DFT results

Crystal & System & Theory & Remark & Result \\
\hline
Pca2_1 HfO₂ with 12.5 cat.% Y clustered on adjacent cation sites and compensating V_O on 3.12% of O sites & fully relaxed (zero stress), Hf₂₈Y₄O₆₂ supercell, single ferroelectric domain, Voigt axes 1 ∥ long lattice vector and 3 ∥ P counted from fluorite & DFT-PBEsol & not checked against measurements & stress-form piezoelectric constant (e31) 0.50 C/m²; stress-form piezoelectric constant (e32) -1.00 C/m²; stress-form piezoelectric constant (e15) 0.29 C/m²; stress-form piezoelectric constant (e24) 0.83 C/m² \\
polar orthorhombic (Pca21) ZrO2 with Ba on 3.12% of the cation sites and compensating vacancies on 1.56% of the O sites & (001) film at -3% biaxial strain, one quasi-random Zr31BaO63 cell, single domain, axis 1 the long one and 3 along the polarization as counted from fluorite & DFT (LDA) & not checked against measurements & stress-form piezoelectric constant (e31) -0.40 C/m²; stress-form piezoelectric constant (e32) -2.27 C/m²; stress-form piezoelectric constant (e15) 0.05 C/m²; stress-form piezoelectric constant (e24) 0.87 C/m² \\
gadolinium- and germanium-doped Pca2_1 ZrO₂ with the two dopants on 12.5% and 6.25% of the cation sites respectively and 3.12% of the O sites vacant for charge compensation & cell and ions relaxed to zero stress, single Zr₂₆Gd₄Ge₂O₆₂ SQS cell, single-domain state, 1 along the long axis, 3 along P measured from the fluorite phase & r²SCAN+rVV10 & not checked against measurements; the polar phase is strongly distorted & stress-form piezoelectric constant (e31) 1.17 C/m²; stress-form piezoelectric constant (e32) -0.57 C/m²; stress-form piezoelectric constant (e15) 0.11 C/m²; stress-form piezoelectric constant (e24) 0.73 C/m² \\
polar o-ZrO₂ with 3.12% of the cations replaced by Be and 1.56% of the O sites left vacant as compensation & (001) layer strained biaxially by -2%, random alloy modelled by a single Zr₃₁BeO₆₃ SQS, no domain walls, long axis as 1 and polarization direction as 3, fluorite taken as the nonpolar reference & DFT-r2SCAN & not checked against measurements & stress-form piezoelectric constant (e31) -0.60 C/m²; stress-form piezoelectric constant (e32) -2.45 C/m²; stress-form piezoelectric constant (e15) 0.26 C/m²; stress-form piezoelectric constant (e24) 0.94 C/m² \\
polar o-Hf₀.₅Zr₀.₅O₂ with 6.25% of the cations replaced by Y and 1.56% of the O sites left vacant as compensation & (001) layer strained biaxially by -3%, random alloy modelled by a single Hf₁₅Zr₁₅Y₂O₆₃ SQS, no domain walls, long axis as 1 and polarization direction as 3, fluorite taken as the nonpolar reference & DFT-r2SCAN & not checked against measurements & stress-form piezoelectric constant (e31) -0.40 C/m²; stress-form piezoelectric constant (e32) -1.78 C/m²; stress-form piezoelectric constant (e15) 0.07 C/m²; stress-form piezoelectric constant (e24) 0.85 C/m² \\
polar orthorhombic (Pca21) Hf0.5Zr0.5O2 with Sr on 3.12% of the cation sites and compensating vacancies on 1.56% of the O sites & (001) film at -3% biaxial strain, one quasi-random Zr16Hf15SrO63 cell, single domain, axis 1 the long one and 3 along the polarization as counted from fluorite & DFT-r2SCAN & not checked against measurements & stress-form piezoelectric constant (e31) -0.57 C/m²; stress-form piezoelectric constant (e32) -1.90 C/m²; stress-form piezoelectric constant (e15) 0.01 C/m²; stress-form piezoelectric constant (e24) 0.78 C/m² \\
(Li, Ta)-codoped w-AlN with Li on 16.7% and Ta on 16.7% of cation sites & single-domain, fully relaxed Al₃₂Li₈Ta₈N₄₈ supercell, one special quasi-random structure & DFT-r2SCAN & not checked against measurements & stress-form piezoelectric constant (e31) -0.44 C/m²; stress-form piezoelectric constant (e15) -0.09 C/m²; piezoelectric stress constant e31,f of a clamped thin film -2.47 C/m² \\
polar orthorhombic (Pca21) HfO2 & (101) film at +3% biaxial strain, single domain, axis 1 the long one and 3 along the polarization as counted from fluorite & DFT-PBEsol & not checked against measurements & stress-form piezoelectric constant (e31) -3.82 C/m²; stress-form piezoelectric constant (e32) -2.22 C/m²; stress-form piezoelectric constant (e15) -0.57 C/m²; stress-form piezoelectric constant (e24) 0.68 C/m² \\
Ga,Ta-codoped polar orthorhombic ZrO₂ (Pca2₁) with 12.5% Ga and 12.5% Ta on the cation sites & cell and ions relaxed to zero stress, single Zr₂₄Ga₄Ta₄O₆₄ SQS cell, single-domain state, 1 along the long axis, 3 along P measured from the fluorite phase & r²SCAN+rVV10 & not checked against measurements; linear only in small strains & stress-form piezoelectric constant (e31) -6.08 C/m²; stress-form piezoelectric constant (e32) -5.16 C/m²; stress-form piezoelectric constant (e15) -0.54 C/m²; stress-form piezoelectric constant (e24) 0.72 C/m² \\
polar o-ZrO₂ with 6.25% of the cations replaced by Sc and 1.56% of the O sites left vacant as compensation & (001) layer strained biaxially by -2%, random alloy modelled by a single Zr₃₀Sc₂O₆₃ SQS, no domain walls, long axis as 1 and polarization direction as 3, fluorite taken as the nonpolar reference & DFT (LDA) & not checked against measurements & stress-form piezoelectric constant (e31) -0.13 C/m²; stress-form piezoelectric constant (e32) -1.80 C/m²; stress-form piezoelectric constant (e15) 0.06 C/m²; stress-form piezoelectric constant (e24) 0.96 C/m² \\
polar orthorhombic (Pca21) ZrO2 with Ba on 6.25% of the cation sites and W on 6.25% of the cation sites & stress-free, one quasi-random Zr28Ba2W2O64 cell, single domain, axis 1 the long one and 3 along the polarization as counted from fluorite & DFT-PBEsol & not checked against measurements & stress-form piezoelectric constant (e31) -3.11 C/m²; stress-form piezoelectric constant (e32) -1.91 C/m²; stress-form piezoelectric constant (e15) -0.37 C/m²; stress-form piezoelectric constant (e24) 0.97 C/m² \\
polar orthorhombic (Pca21) ZrO2 with Si on 6.25% of the cation sites & (001) film at -3% biaxial strain, one quasi-random Zr30Si2O64 cell, single domain, axis 1 the long one and 3 along the polarization as counted from fluorite & r²SCAN+rVV10 & not checked against measurements & stress-form piezoelectric constant (e31) -0.57 C/m²; stress-form piezoelectric constant (e32) -1.96 C/m²; stress-form piezoelectric constant (e15) 0.08 C/m²; stress-form piezoelectric constant (e24) 0.89 C/m² \\
polar o-Hf₀.₅Zr₀.₅O₂ with 18.8% of the cations replaced by Sc and 4.69% of the O sites left vacant as compensation & cell and ions relaxed to zero stress, single Hf₁₃Zr₁₃Sc₆O₆₁ SQS cell, single-domain state, 1 along the long axis, 3 along P measured from the fluorite phase & DFT-HSE06 & not checked against measurements; the polar phase is strongly distorted; a more distorted form of the stress-free polar phase is lower & stress-form piezoelectric constant (e31) 2.27 C/m²; stress-form piezoelectric constant (e32) -0.59 C/m²; stress-form piezoelectric constant (e15) 0.54 C/m²; stress-form piezoelectric constant (e24) 1.20 C/m² \\
polar orthorhombic (Pca21) Hf0.5Zr0.5O2 with Dy on 12.5% of the cation sites and compensating vacancies on 3.12% of the O sites & stress-free, one quasi-random Hf14Zr14Dy4O62 cell, single domain, axis 1 the long one and 3 along the polarization as counted from fluorite & DFT-PBEsol & not checked against measurements & stress-form piezoelectric constant (e31) 0.14 C/m²; stress-form piezoelectric constant (e32) -1.03 C/m²; stress-form piezoelectric constant (e15) 0.24 C/m²; stress-form piezoelectric constant (e24) 0.78 C/m² \\
polar orthorhombic (Pca21) Hf0.5Zr0.5O2 with Gd on 12.5% of the cation sites, Ce on 6.25% of the cation sites and compensating vacancies on 3.12% of the O sites & stress-free, one quasi-random Hf13Zr13Gd4Ce2O62 cell, single domain, axis 1 the long one and 3 along the polarization as counted from fluorite & DFT-HSE06 & not checked against measurements; the polar phase is strongly distorted; a more distorted form of the stress-free polar phase is lower & stress-form piezoelectric constant (e31) 0.90 C/m²; stress-form piezoelectric constant (e32) -0.18 C/m²; stress-form piezoelectric constant (e15) 0.15 C/m²; stress-form piezoelectric constant (e24) 0.87 C/m² \\
polar o-ZrO₂ with 12.5% of the cations replaced by Tm and 3.12% of the O sites left vacant as compensation & cell and ions relaxed to zero stress, single Zr₂₈Tm₄O₆₂ SQS cell, single-domain state, 1 along the long axis, 3 along P measured from the fluorite phase & DFT-r2SCAN & not checked against measurements; the polar phase is strongly distorted & stress-form piezoelectric constant (e31) -0.07 C/m²; stress-form piezoelectric constant (e32) -0.77 C/m²; stress-form piezoelectric constant (e15) 0.25 C/m²; stress-form piezoelectric constant (e24) 0.91 C/m² \\
polar orthorhombic (Pca21) ZrO2 with Ca on 9.38% of the cation sites and compensating vacancies on 4.69% of the O sites & stress-free, one quasi-random Zr29Ca3O61 cell, single domain, axis 1 the long one and 3 along the polarization as counted from fluorite & DFT (LDA) & not checked against measurements; the polar phase is strongly distorted & stress-form piezoelectric constant (e31) 0.13 C/m²; stress-form piezoelectric constant (e32) -0.77 C/m²; stress-form piezoelectric constant (e15) 0.26 C/m²; stress-form piezoelectric constant (e24) 0.89 C/m² \\
polar o-ZrO₂ with 12.5% of the cations replaced by Lu and 3.12% of the O sites left vacant as compensation & cell and ions relaxed to zero stress, single Zr₂₈Lu₄O₆₂ SQS cell, single-domain state, 1 along the long axis, 3 along P measured from the fluorite phase & DFT-PBEsol & not checked against measurements & stress-form piezoelectric constant (e31) 0.26 C/m²; stress-form piezoelectric constant (e32) -1.17 C/m²; stress-form piezoelectric constant (e15) 0.04 C/m²; stress-form piezoelectric constant (e24) 1.02 C/m² \\
polar orthorhombic (Pca21) Hf0.5Zr0.5O2 with Si on 6.25% of the cation sites and uncompensated vacancies on 3.12% of the O sites & stress-free, one quasi-random Hf15Zr15Si2O62 cell, single domain, axis 1 the long one and 3 along the polarization as counted from fluorite & r²SCAN+rVV10 & not checked against measurements; the polar phase is strongly distorted & stress-form piezoelectric constant (e31) -1.31 C/m²; stress-form piezoelectric constant (e32) -1.12 C/m²; stress-form piezoelectric constant (e15) -0.16 C/m²; stress-form piezoelectric constant (e24) 0.73 C/m² \\
Pca2_1 Hf₀.₅Zr₀.₅O₂:Ge with 6.25% Ge on the cation sublattice and 3.12% uncompensated O vacancies on the O sublattice & cell and ions relaxed to zero stress, single Hf₁₅Zr₁₅Ge₂O₆₂ SQS cell, single-domain state, 1 along the long axis, 3 along P measured from the fluorite phase & DFT-r2SCAN & not checked against measurements & stress-form piezoelectric constant (e31) -1.99 C/m²; stress-form piezoelectric constant (e32) -1.74 C/m²; stress-form piezoelectric constant (e15) -0.43 C/m²; stress-form piezoelectric constant (e24) 0.58 C/m² \\
(Li, P)-codoped w-GaN with Li on 8.33% and P on 8.33% of cation sites & single-domain, fully relaxed Ga₄₀Li₄P₄N₄₈ supercell, one special quasi-random structure & DFT (LDA) & not checked against measurements & stress-form piezoelectric constant (e31) -0.47 C/m²; stress-form piezoelectric constant (e15) -0.28 C/m²; piezoelectric stress constant e31,f of a clamped thin film -0.62 C/m² \\
yttrium- and silicon-doped Pca2_1 ZrO₂ with the two dopants on 6.25% and 3.12% of the cation sites respectively and 1.56% of the O sites vacant for charge compensation & cell and ions relaxed to zero stress, single Zr₂₉Y₂SiO₆₃ SQS cell, single-domain state, 1 along the long axis, 3 along P measured from the fluorite phase & DFT-r2SCAN & not checked against measurements & stress-form piezoelectric constant (e31) -0.79 C/m²; stress-form piezoelectric constant (e32) -1.13 C/m²; stress-form piezoelectric constant (e15) 0.02 C/m²; stress-form piezoelectric constant (e24) 0.81 C/m² \\
polar orthorhombic (Pca21) ZrO2 with La on 12.5% of the cation sites, Si on 6.25% of the cation sites and compensating vacancies on 3.12% of the O sites & stress-free, one quasi-random Zr26La4Si2O62 cell, single domain, axis 1 the long one and 3 along the polarization as counted from fluorite & DFT (LDA) & not checked against measurements; the polar phase is strongly distorted & stress-form piezoelectric constant (e31) -1.66 C/m²; stress-form piezoelectric constant (e32) -0.67 C/m²; stress-form piezoelectric constant (e15) 0.06 C/m²; stress-form piezoelectric constant (e24) 0.79 C/m² \\
(Mg, Ta)-codoped w-AlN with Mg on 25% and Ta on 12.5% of cation sites & (0001) film, +3% biaxial strain, one Al₃₀Mg₁₂Ta₆N₄₈ SQS, single-domain & DFT-r2SCAN & not checked against measurements & stress-form piezoelectric constant (e31) -0.39 C/m²; stress-form piezoelectric constant (e15) -0.05 C/m²; piezoelectric stress constant e31,f of a clamped thin film -2.91 C/m² \\
polar o-ZrO₂ with 3.12% of the cations replaced by Sr and 1.56% of the O sites left vacant as compensation & (001) layer strained biaxially by -3%, random alloy modelled by a single Zr₃₁SrO₆₃ SQS, no domain walls, long axis as 1 and polarization direction as 3, fluorite taken as the nonpolar reference & DFT-r2SCAN & not checked against measurements & stress-form piezoelectric constant (e31) -0.58 C/m²; stress-form piezoelectric constant (e32) -2.21 C/m²; stress-form piezoelectric constant (e15) -0.01 C/m²; stress-form piezoelectric constant (e24) 0.80 C/m² \\
yttrium- and germanium-doped Pca2_1 Hf₀.₅Zr₀.₅O₂ with the two dopants on 12.5% and 6.25% of the cation sites respectively and 3.12% of the O sites vacant for charge compensation & cell and ions relaxed to zero stress, single Hf₁₃Zr₁₃Y₄Ge₂O₆₂ SQS cell, single-domain state, 1 along the long axis, 3 along P measured from the fluorite phase & DFT-r2SCAN & not checked against measurements & stress-form piezoelectric constant (e31) -1.04 C/m²; stress-form piezoelectric constant (e32) -1.00 C/m²; stress-form piezoelectric constant (e15) 0.01 C/m²; stress-form piezoelectric constant (e24) 0.69 C/m² \\
wurtzite GaN with B on 12.5% of the cation sites & stress-free, one quasi-random Ga42B6N48 cell, single domain & DFT-r2SCAN & not checked against measurements & stress-form piezoelectric constant (e31) -0.24 C/m²; stress-form piezoelectric constant (e15) -0.17 C/m²; piezoelectric stress constant e31,f of a clamped thin film -0.25 C/m² \\
w-GaN:Sb with Sb at 33.3% of cation sites & single-domain, fully relaxed Ga₃₂Sb₁₆N₄₈ supercell, one special quasi-random structure & DFT-PBEsol & not checked against measurements & stress-form piezoelectric constant (e31) -0.48 C/m²; stress-form piezoelectric constant (e15) -0.02 C/m²; piezoelectric stress constant e31,f of a clamped thin film 0.00 C/m² \\
polar o-ZrO₂ with 6.25% of the cations replaced by Ga and 1.56% of the O sites left vacant as compensation & (111) layer strained biaxially by -1%, random alloy modelled by a single Zr₃₀Ga₂O₆₃ SQS, no domain walls, long axis as 1 and polarization direction as 3, fluorite taken as the nonpolar reference & DFT-PBEsol & not checked against measurements; the polar phase is strongly distorted & stress-form piezoelectric constant (e31) -0.46 C/m²; stress-form piezoelectric constant (e32) -2.01 C/m²; stress-form piezoelectric constant (e15) -0.13 C/m²; stress-form piezoelectric constant (e24) 1.28 C/m² \\
polar o-Hf₀.₅Zr₀.₅O₂ with 12.5% of the cations replaced by Yb and 3.12% of the O sites left vacant as compensation & cell and ions relaxed to zero stress, single Hf₁₄Zr₁₄Yb₄O₆₂ SQS cell, single-domain state, 1 along the long axis, 3 along P measured from the fluorite phase & DFT (LDA) & not checked against measurements & stress-form piezoelectric constant (e31) 0.70 C/m²; stress-form piezoelectric constant (e32) -1.03 C/m²; stress-form piezoelectric constant (e15) 0.32 C/m²; stress-form piezoelectric constant (e24) 0.95 C/m² \\
w-Al₀.₆₇Sc₀.₃₃N:Y with Y at 8.33% of cation sites & (0001) film, +3% biaxial strain, one Al₂₈Sc₁₆Y₄N₄₈ SQS, single-domain & DFT-PBEsol & not checked against measurements & stress-form piezoelectric constant (e31) -0.87 C/m²; stress-form piezoelectric constant (e15) -0.10 C/m²; piezoelectric stress constant e31,f of a clamped thin film -6.21 C/m² \\
polar o-Hf₀.₅Zr₀.₅O₂ with 18.8% of the cations replaced by Y and 4.69% of the O sites left vacant as compensation & cell and ions relaxed to zero stress, single Hf₁₃Zr₁₃Y₆O₆₁ SQS cell, single-domain state, 1 along the long axis, 3 along P measured from the fluorite phase & DFT-PBEsol & not checked against measurements; the polar phase is strongly distorted; a more distorted form of the stress-free polar phase is lower & stress-form piezoelectric constant (e31) 0.13 C/m²; stress-form piezoelectric constant (e32) -0.68 C/m²; stress-form piezoelectric constant (e15) 0.11 C/m²; stress-form piezoelectric constant (e24) 0.74 C/m² \\